Calculated properties

| formula | symmetry | theory | bulk modulus [GPa] |
|---|---|---|---|
| Ba2HfZrAu4Ga4 | Imm2 | SevenNet-l3i5 (machine-learned potential) | 61 |